formula & space group & system & functional & remark & result \\
\hline
W & Im-3m & P migration by the interstitial mechanism, under 1 bar of P2, as if the solution stayed dilute and no compound formed & r2SCAN+rVV10 + harmonic transition-state theory on rescaled r2SCAN geometries and vibrations & not checked against measurements; the barrier differs much at the rougher settings that chose the path & log₁₀ of the permeability Φ (atoms m⁻¹ s⁻¹) at 100 °C -53.7; log₁₀ of the permeability Φ (atoms m⁻¹ s⁻¹) at 400 °C -22.3; log₁₀ of the permeability Φ (atoms m⁻¹ s⁻¹) at 800 °C -7.7 \\
clean alpha-Al$_{2}$O$_{3}$ (0001) & - & ordered monolayer of the thiol C11H25NS (R-SH → RS* + H*, R = 11-aminoundecyl, H* on a surface anion), 5.11 molecules/nm², 1 per cell & rev-vdW-DF2 & not checked against measurements & reaction energy per molecule relative to the uncoated surface and gas-phase molecules (negative = favorable) -2.33 eV; areal reaction energy ΔE/A (uncoated surface and gas as reference, ΔE < 0 favorable) -11.9 eV/nm² \\
gaseous In(NMe2)2⁻ & - & singlet, anion of: bis(dimethylamido)indium & ωB97X-D3(BJ) & - & stockholder (Hirshfeld) charge on In 0.00 e; sum of Hirshfeld atomic charges within each NMe2 ligand -0.50 e \\
amorphous In-Ga-Zn-O (In:Ga:Zn = 2:1:2) & - & In atom (neighbours O at 2.05, 2.16, 2.16, 2.18 and 2.39 Å; nearest metal Zn at 3.05 Å; 2.12 Å from the defect) at an O vacancy (charge +1; the missing O was bonded to 2 In and 1 Ga; nearest metals In at 1.7 Å, In at 2.1 Å, Ga at 2.1 Å, Ga at 3.2 Å and Zn at 3.4 Å) & HSE06 on r2SCAN geometries & a learned potential made the glass; it may ionize in a larger cell; this form is never the stable one in HSE06 & s-like net spin within the atom's PAW radius 0.030 electrons; p component of the local spin magnetization in the PAW sphere 0.029 electrons; d component of the site-projected spin magnetisation (PAW sphere) 0.012 electrons \\